{"compound": "H/Si(001)-(2×1)", "system": "reaction GaCl3(g) + H* → GaCl2* + HCl(g) (exchange with a surface group; the two bonds swap partners) at a surface Si atom, 2.36 nm² cell", "method": "r2SCAN+rVV10", "Ga–Si distance for the bond formed in the reaction, in the product [angstrom]": 2.36}
{"compound": "P21/c HfO₂ with 18.8% of the cations replaced by Fe, charge-balanced by O vacancies at 4.69% site concentration", "system": "stress-free, one quasi-random Hf26Fe6O61 cell", "method": "r2SCAN+rVV10", "remark": "not checked against measurements", "total energy difference with respect to the polar Pca2_1 polymorph [meV per formula unit]": -53.8}
{"compound": "gas-phase dissociative electron attachment e⁻ + TeMe2 → TeMe⁻ + CH3", "method": "B2GP-PLYP-D3(BJ)//ωB97X-D3(BJ)", "remark": "not checked against measurements", "thermochemical reaction threshold ΔE(0 K) [eV]": 0.55}
{"compound": "amorphous SiO2 with 4.1 OH per nm²", "system": "trichloro(cyclopentadienyl)hafnium adsorbed on a full inhibitor layer of acetic acid (bound by AcOH + OH* → C2H3O2* + H2O; 3.4 per nm²), 1.45 nm² cell, gas at 10 Pa", "method": "transition-state theory on HSE06-D3(BJ)//r2SCAN+rVV10", "remark": "not checked against measurements; one patch of a glass that a learned potential made; the slab has a lower form; with estimated vibrations", "log10 of the equilibrium site occupancy (fraction of sites) by the intact molecule at 250 °C, neglecting reactions": -6.4}
{"compound": "4H-SiC", "space_group": "P63mc", "system": "Fe on Si's site, 4H polytype, charge +1, spin 3/2, on the hexagonal site of Si, about C3v symmetry, nucleus: Si with 4 C at 1.87 to 1.89 Å, 3.13 Å from the atom with the most spin, mean of 3 alike", "method": "r2SCAN on HSE06 geometries", "remark": "the ground state is unsure; the isotropic part lacks core polarization", "isotropic HFCC of ²⁹Si [MHz]": -12.2, "axial spin-dipolar term b of the ²⁹Si A-tensor (A∥ = a_iso + 2b) [MHz]": -1.29}
{"compound": "PSG with a 1:8 P:Si atomic ratio (modeled as Si₃₂P₄O₇₄)", "system": "reaction Si-O + HCl → Si-Cl + H-O of one molecule with one Si-O bond, at one 1.62 Å bond picked as typical, with the attacked Si bonded to 4 O, and the leaving O to 2 Si at an angle of 141° to the bond", "method": "rev-vdW-DF2 on r2SCAN+rVV10 geometries", "remark": "barely checked against measurements; the glass is a bond-switching model; other bonds change too; probably about 0.2 eV too low, to judge by coupled cluster on molecules; the highest of 2 saddles", "transition-state energy relative to the gas-phase molecule and pristine glass [eV]": 1.59, "ETS − E(lowest state of the molecule beside the bond) [eV]": 1.35}
{"compound": "dissociative electron attachment to gas-phase SO(OH)₂ yielding SO₂(OH)⁻ + H", "system": "parent molecule: sulfurous acid", "method": "B2GP-PLYP-D3(BJ)//ωB97X-D3(BJ)", "remark": "not checked against measurements", "thermochemical reaction threshold ΔE(0 K) [eV]": 0.40}
{"compound": "atomic Cl adsorbed on clean Re(0001)", "system": "coverage 0.95 per nm²", "method": "RPBE", "shortest adsorbate–surface Cl–Re distance [angstrom]": 2.55}
{"compound": "silver (Ag)", "system": "substitutional W (WAg)", "method": "RPBE", "local moment of the impurity atom [Bohr magnetons]": 2.1, "change in total magnetic moment due to the defect [Bohr magnetons]": 2.9}
{"compound": "monoclinic hafnium oxide", "system": "Hf-site Ir (IrHf), in its lowest form at each charge", "method": "DD-r2SCAN", "remark": "not checked against measurements", "relaxation volume ΔV_rel of the -1 charge state, Fermi energy at the valence band edge [Å^3]": 2.3, "relaxation volume for q = -1, EF at the CBM [Å^3]": 1.0, "dE_f/dε_∥ ((001) biaxial strain, tension positive, charge state -1, EF = E_VBM) [meV/%]": 27, "slope of defect formation energy vs. tensile strain, uniaxial stress along [100], charge -1, Fermi level at the valence band edge [meV/%]": -64}
{"compound": "amorphous HfO2 on amorphous In2O3", "system": "O atom (bonded to 4 In at 2.19 to 2.26 Å; 5.6 Å into the amorphous In2O3 from the interface) in a stack", "method": "HSE06 ΔSCF", "remark": "atoms' shifts narrowly missed their lab check; one small model of the interface", "O 1s binding energy shift relative to the average inside the amorphous In₂O₃ [eV]": -0.41}
{"compound": "GaN (P63mc) with Ge on 1.39% of the Ga sites (6.1×10²⁰ cm⁻³)", "system": "periodic array of neutral dopants, at the undoped r2SCAN lattice, no spin-orbit coupling", "method": "r²SCAN", "remark": "the same calculation in HSE06 missed its lab check", "Fermi energy referenced to the VBM [eV]": 3.259, "increase in the optical gap ΔEg,opt [eV]": 1.053, "electron optical mass [m₀]": 0.371, "ħω_p [eV]": 1.51}
{"compound": "CH₃CH(C)OH* → CH₃CHC* + OH* on Co(0001)", "method": "rev-vdW-DF2", "C–O distance in the transition state, breaking bond [angstrom]": 2.05, "absolute value of the transition-state imaginary frequency, frozen slab [cm^-1]": 384, "net Bader charge on the adsorbate in the activated complex [e]": -0.73, "zero-point energy correction to the forward activation energy [eV]": -0.10}
{"compound": "single-layer WS₂ with an amorphous HfO₂ overlayer", "system": "O atom (bonded to 3 Hf at 2.06 to 2.11 Å; 1.5 Å into the amorphous HfO2 from the interface) in a stack", "method": "r2SCAN ΔSCF on HSE06+D3(BJ) geometries", "remark": "atoms' shifts narrowly missed their lab check; one small model of the interface", "O 1s binding energy shift relative to the average inside the amorphous HfO₂ [eV]": -0.15}
{"compound": "ordered Hf₀.₅Zr₀.₅O₂", "space_group": "P1̄", "system": "C interstitial defect (Cᵢ), an ordered alloy", "method": "DD-RSH-CAM", "remark": "a further charge may be stable; a lower state may be missing; this method missed its lab check", "highest stable charge q [e]": 4, "lowest stable charge state q [e]": 0.00}
{"compound": "gas-phase reaction Ru(C2H5)Cp(CO)2 + SiH(OSiH3)3 → Ru(Si(OSiH3)3)Cp(CO)2 + C2H6", "system": "second reactant: a molecular model of a hydride; surface modeled: silica", "method": "PBE0-D3(BJ)//ωB97X-D3(BJ)", "remark": "not checked against measurements; part of the path wasn't followed, so the barrier may be higher; a far lower saddle may exist", "Δ‡H at 298 K (singlet PES, referenced to separated reactants) [kJ/mol]": 101.2}
{"compound": "the aqueous cleavage of the B-F bond of [B(OH)3-F]⁻ by acid hydrolysis with H3O⁺", "system": "3 further explicit waters, etchant at 1 mol/L, dissociative path", "method": "ωB97M-V/SMD//B3LYP-D4", "remark": "this method missed its lab check", "gas-phase electronic term ΔE‡_gas of the Gibbs energy of activation at 25 °C [kJ/mol]": 70.0, "contribution of implicit solvation to the free energy of activation at 25 °C [kJ/mol]": -28.1, "vibrational zero-point term in the activation Gibbs energy at T = 25 °C [kJ/mol]": -4.3, "thermal enthalpy contribution to ΔG‡ at 25 °C [kJ/mol]": -2.6, "ΔG‡ − ΔH‡ at 25 °C (entropic term, −TΔS‡) [kJ/mol]": 5.7}
{"compound": "gas-phase oxidative addition of HI to Pt(CH₂CHCH₂)₂ to form PtH(CH₂CHCH₂)₂I", "method": "r2SCAN-D4//ωB97X-D3(BJ)", "remark": "the same calculation in ωB97M-V missed its lab check on transition metals' reaction enthalpies; a species has a lower, rearranged form", "enthalpy of reaction at 298 K [kJ/mol]": -38.7}
{"compound": "Al(Me-amd)(CH₃)₂ adsorption on the Al/Ir-terminated (110) surface of IrAl", "system": "Me-amd: N,N'-dimethylacetamidinate", "method": "rev-vdW-DF2", "ΔZPE_ads [eV]": 0.09, "net Bader charge of the adsorbate [e]": 0.17, "ΔΦ upon adsorption (1 adsorbate per 1.02 nm²) [eV]": -1.45, "highest harmonic wavenumber of the adsorbate [cm^-1]": 3084}
{"compound": "AlEt3 adsorbed on bare anatase TiO2(101)", "system": "coverage 0.86 per nm², reacted: split into AlC4H10 (on O and Ti) and C2H5 (on O), 1 Al-C bond opened", "method": "RPBE-D3//r2SCAN+rVV10", "remark": "not checked against measurements; electrons probably enter the slab's conduction band, so it's sensitive to the cell and method; counts from the monomer, though the vapour can be largely dimers; other products may be lower", "reactive adsorption energy from the gas (negative if exothermic) [eV]": -2.15}
{"compound": "gas-phase ion-pair formation e⁻ + OSiMe3 → Si(O)Me2⁺ + CH3⁻ + e⁻", "system": "parent molecule: trimethylsiloxyl radical", "method": "CCSD(T)//ωB97X-D3(BJ)", "remark": "not checked against measurements", "thermochemical reaction threshold ΔE(0 K) [eV]": 10.52}
{"compound": "La3B2N4", "space_group": "Immm", "system": "r2SCAN structure, axes a < b < c", "method": "LAK + Boltzmann transport with a constant mean free path", "remark": "the same calculation in r2SCAN missed its lab check; so anisotropic that a polycrystal's value can lie far from the mean", "Hall carrier concentration nH at 295 K (from the magnitude of the mean RH) [×10²² cm⁻³]": 1.50, "Hall mobility per nanometre of carrier mean free path (T = 295 K) [cm²/Vs]": 0.910}
{"compound": "polar tetragonal (P4mm) BaTiO₃(001) slab between the (001) faces of two short-circuited vanadium electrodes", "system": "17 cation planes thick, ending in BaO, bcc V strained to fit the film, abrupt single-domain model", "method": "r2SCAN+rVV10", "remark": "not checked against measurements", "lowest eigenvalue of the in-plane strain tensor of the electrode matched to the film (tension positive) [%]": -5.9, "maximum principal strain of the electrode matched to the film (tensile positive) [%]": -5.9}
{"compound": "Si0.5Ge0.5(100)-(2×1), with one H on each dimer atom, then modified (H replaced by F: 1.6 per nm²)", "system": "recoil ejection of SiF from the surface, kick along the outward normal to the group SiF as a whole, which has 3 Si-Ge bonds to the surface and whose Si lies 1.53 Å below the highest atom, 1.22 nm² cell at 0 K", "method": "r²SCAN", "mean length of its Si-Ge bonds to the surface (before the kick) [Å]": 2.41, "Si-F bond length within the group (before the kick) [Å]": 1.62, "group Bader charge q_Bader before recoil [e]": 0.24}
{"compound": "Cu₂O(100) with 5.6 bridging OH/nm² (model of native copper oxide)", "system": "reaction O-H* + Si(nPr)(OMe)3 → O-Si(nPr)(OMe)2* + MeOH (Si(nPr)(OMe)3 = trimethoxy(propyl)silane), 1.43 nm² cell, gas at 10 Pa", "method": "transition-state theory on HSE06-D3(BJ)//r2SCAN+rVV10", "remark": "r2SCAN+rVV10 missed its lab check on sticking probabilities", "activation energy for reaction out of the adsorbed state from the Arrhenius equation at 250 °C [eV]": 1.07, "log10 of the surface reaction rate constant relative to the adsorbed state, k in s⁻¹, T = 250 °C": 0.4, "log10 of the reverse rate constant in s⁻¹ at 250 °C": -1.9, "log10 of the reactive sticking probability at 250 °C": -8.5}
{"compound": "dissociative electron capture by gaseous SnFI₃ to give SnI₃ + F⁻", "method": "B2GP-PLYP-D3(BJ)//ωB97X-D3(BJ)", "remark": "not checked against measurements", "thermochemical reaction threshold ΔE(0 K) [eV]": 1.02}
{"compound": "Hf-alloyed SrTiO₃ perovskite with 1 Hf on the Ti sublattice per 4 formula units", "system": "(001) film at -2% biaxial strain, space group P4, pseudocubic axes a ≤ b", "method": "LDA", "remark": "not checked against measurements; for one orientation of the dopants", "lattice parameter a [angstrom]": 3.825, "unit-cell dimension b [angstrom]": 3.825, "c [angstrom]": 3.995, "formula unit volume Vfu [Å^3]": 58.44, "mean bridging-anion bond angle between neighbouring octahedra [deg]": 166.8}
{"compound": "amorphous In-Zn oxide (In:Zn = 1:5)", "system": "O atom (bonded to 1 In and 3 Zn at 1.91 to 2.16 Å), defect-free, quenched sample 2", "method": "LAK on r2SCAN geometries", "remark": "such values missed their lab check; a learned potential made the glass", "¹⁷O quadrupole coupling constant (C_Q) [MHz]": -1.55}
{"compound": "C₂H₆(ads) → 2 CH₃(ads) on NiSi₂(111) with Si termination", "method": "rev-vdW-DF2", "remark": "this method missed its lab check", "ETS − EIS, with the adsorbed reactant as initial state [eV]": 2.18, "TS energy vs. gas-phase reactant [eV]": 1.98}
{"compound": "a-In-Ga-O (cation ratio In:Ga = 3:1)", "system": "O atom (bonded to 2 In and 1 Ga; 3.54 Å from the defect) at interstitial H (charge -1; as a hydroxyl; nearest metals In at 2.7 Å, In at 2.7 Å, In at 2.7 Å, Ga at 2.8 Å and In at 3.2 Å)", "method": "LAK on r2SCAN geometries", "remark": "such values missed their lab check; a learned potential made the glass; metals trap two of the electrons, and in HSE06 such forms are almost never as stable as charge +1; includes a lasting rearrangement of the glass", "¹⁷O quadrupole coupling constant (C_Q) [MHz]": 4.82}
{"compound": "C", "space_group": "Fd-3m", "system": "B on C's site next to O on C's site, charge +1, atom: C with 3 C at 1.51 to 1.52 Å and 1 O at 1.63 Å, 1.6 Å from the defect", "method": "HSE06 ΔSCF on r2SCAN geometries", "remark": "such values missed their lab check", "C 1s core-electron binding energy shift (ΔCEBE) relative to the pristine lattice [eV]": 3.08}
{"compound": "superlattice of alternating (111) layers of perovskite SrTiO₃ and CaHfO₃", "system": "1 and 1 cation planes in turn, stress-free, space group Pc", "method": "LDA", "remark": "not checked against measurements", "calculated Eg [eV]": 3.0}